{"formula": "AgMgInS3", "sg": "Cm, #8", "case": "temperature: 300, grain: 20, mass of: S, mass: 79.0", "xc": "Boltzmann equation in r2SCAN+rVV10, with S's mass set to 79", "mean LTC at room temperature and 20 nm grain size from BTE calculations with the r2SCAN meta-GGA after changing one element's atomic mass [W/(m·K)]": 0.74}